First-principles data

* ZrTaNb4 (C2/m): r2SCAN color coordinate L* 77, CIELAB red-green coordinate a* 3, CIELAB b* 0.00, C*ab 3
* tetragonal CrCoRh4Ga2 (No. 123): r2SCAN color coordinate L* 79, CIELAB red-green coordinate a* 0.00, CIELAB b* 4, C*ab 4
* tetragonal TiPdPt14 (No. 123): r2SCAN color coordinate L* 89, CIELAB red-green coordinate a* 0.00, CIELAB b* 3, C*ab 3
* Ag5Zn (P-62m): r2SCAN color coordinate L* 97, CIELAB red-green coordinate a* -1, CIELAB b* 2, C*ab 2